First-principles data

- amorphous InGaZnO4 generated with a cooling rate of 3 K/ps, O atom (bonded to 2 In, 1 Ga and 1 Zn; 2.82 Å from the defect) at an O vacancy (charge 0; the missing O was bonded to 1 In and 2 Ga; nearest metals Ga at 1.5 Å, Ga at 1.7 Å, In at 2.4 Å, In at 3.2 Å and Ga at 3.6 Å): HSE06 on r2SCAN geometries (remark: such values missed their lab check; a learned potential made the glass) quadrupole coupling C_Q of ¹⁷O 2.08 MHz